Computed values

A substitutional tungsten impurity at the scandium site (W_Sc) (site 2 of 5) in trigonal ScZr in P3m1 (20% W) was studied in DFT-r2SCAN, where its density of states N(E) averaged over approximately EF ± 0.4 eV equals 1.263 states/eV per atom.
A substitutional mercury impurity at the indium site (Hg_In) in rhombohedral InCu3O2 in R-3m (1 in 4) was studied in DFT-PBEsol (remark: doubtful), where its density of states N(E) averaged over approximately EF ± 0.4 eV equals 0.160 states/eV per atom.
MoWSi4 in Cmmm was studied in DFT-r2SCAN, where its density of states N(E) averaged over approximately EF ± 0.4 eV equals 0.095 states/eV per atom.
A neutral Nb interstitial in NbW2MoSe8 in Pmm2 (24-atom cell) was studied in GFN1-xTB (tight binding), where its density of states N(E) averaged over approximately EF ± 0.4 eV equals 0.521 states/eV per atom.
Within DFT-PBEsol, Ba2Pd4BiAs3 in I4mm is found to have a density of states N(E) averaged over approximately EF ± 0.4 eV of 0.548 states/eV per atom.
monoclinic SnSi9C2 in Cm was studied in DFT-PBE, where its density of states N(E) averaged over approximately EF ± 0.4 eV equals 0.121 states/eV per atom.
Within DFT-PBEsol, SnSiGe2 in P63mc (under +0.8% of biaxial strain in the (0001) plane (on the ordered crystal's own axes)) is found to have a density of states N(E) averaged over approximately EF ± 0.4 eV of 0.083 states/eV per atom.
Within DFT-PBE, a substitutional aluminum impurity at the silicon site (Al_Si) (next to 4 Ge, 2 Si, 4 Ti and 2 W) in monoclinic WTi3Si3Ge in Pm (8.33% Al) is found to have a density of states N(E) averaged over approximately EF ± 0.4 eV of 0.591 states/eV per atom.
Within DFT-PBE, a neutral hafnium monovacancy (V_Hf) in rhombohedral TiHfCN in R3m (28-atom cell) is found to have a density of states N(E) averaged over approximately EF ± 0.4 eV of 0.203 states/eV per atom.
A neutral arsenic antisite on the germanium site (As_Ge) in rhombohedral zinc germanium diarsenide in R3m (28-atom cell) was studied in DFT-r2SCAN, where its density of states N(E) averaged over approximately EF ± 0.4 eV equals 0.178 states/eV per atom.
A neutral titanium antisite on the germanium site (Ti_Ge) in monoclinic Ti2SiGe in C2/m (32-atom cell) was studied in DFT-r2SCAN, where its density of states N(E) averaged over approximately EF ± 0.4 eV equals 0.625 states/eV per atom.
Within vdW-DF, a neutral tantalum monovacancy (V_Ta) (site 1 of 2) in 6R-tantalum disulphide (24-atom cell) is found to have a density of states N(E) averaged over approximately EF ± 0.4 eV of 0.543 states/eV per atom.
Within DFT-PBEsol, a substitutional scandium impurity at the yttrium site (Sc_Y) (next to 4 Mg and 8 Y) in rhombohedral MgY2 in R32 (1 in 16) is found to have a density of states N(E) averaged over approximately EF ± 0.4 eV of 1.303 states/eV per atom.
A neutral tantalum antisite on the cobalt site (Ta_Co) in cubic TaNbCo4 in F-43m (24-atom cell) was studied in DFT-PBEsol, where its density of states N(E) averaged over approximately EF ± 0.4 eV equals 1.332 states/eV per atom.
A substitutional phosphorus impurity at the germanium site (P_Ge) (site 1 of 3) in tetragonal Pb2Si3Ge5 in I-4m2 (4% P) was studied in DFT-r2SCAN, where its density of states N(E) averaged over approximately EF ± 0.4 eV equals 0.112 states/eV per atom.
A substitutional phosphorus impurity at the selenium site (P_Se) in hexagonal WTiSe2Te2 in P-6m2 (12.5% P) was studied in optB88-vdW, where its density of states N(E) averaged over approximately EF ± 0.4 eV equals 0.534 states/eV per atom.
Within DFT-PBEsol, orthorhombic TiV2MoSi8 in Pmm2 is found to have a density of states N(E) averaged over approximately EF ± 0.4 eV of 0.516 states/eV per atom.
Within DFT (LDA), a neutral nickel monovacancy (V_Ni) in monoclinic Co2NiSi6 in C2/m (36-atom cell) is found to have a density of states N(E) averaged over approximately EF ± 0.4 eV of 0.278 states/eV per atom.
Ni2PdAu in Pmm2 was studied in revPBE (remark: doubtful: the average over energy may be far from the value at the Fermi level itself, and can even change the other way), where its density of states N(E) averaged over approximately EF ± 0.4 eV equals 1.429 states/eV per atom and its spin polarization near EF equals -70.45 %.
Within DFT-PBEsol, Hf substituting for Sc in C15 ScAl2 in Fd-3m (25% Hf) is found to have a density of states N(E) averaged over approximately EF ± 0.4 eV of 0.472 states/eV per atom.
Within r2SCAN+SOC, a substitutional carbon impurity at the boron site (C_B) in CrB-type niobium monoboride in Cmcm (1 in 14) is found to have a density of states N(E) averaged over approximately EF ± 0.4 eV of 0.242 states/eV per atom.
Within DFT-PBEsol, a substitutional bismuth impurity at the niobium site (Bi_Nb) (3-fold site) in trigonal Ta2NbN3 in P3 (1 in 6) is found to have a density of states N(E) averaged over approximately EF ± 0.4 eV of 0.137 states/eV per atom.
orthorhombic AgCuAl in Imm2 was studied in r2SCAN+D4, where its density of states N(E) averaged over approximately EF ± 0.4 eV equals 0.220 states/eV per atom.
tetragonal Mo2CuNiAl8 in P4/mmm was studied in DFT (LDA), where its density of states N(E) averaged over approximately EF ± 0.4 eV equals 0.185 states/eV per atom.